First-principles data

At the LAK on r2SCAN geometries level, an O atom (bonded to 1 In, 1 Ga and 2 Zn; 2.47 Å from the defect) at an O vacancy (charge +2; the missing O was bonded to 3 In and 1 Zn; nearest metals In at 2.1 Å, Zn at 2.2 Å, In at 2.4 Å, In at 2.9 Å and Ga at 3.0 Å) in amorphous InGaZnO4 (a-InGaZnO4) (remark: such values missed their lab check; a learned potential made the glass) shows a NQCC C_Q for ¹⁷O of 2.07 MHz.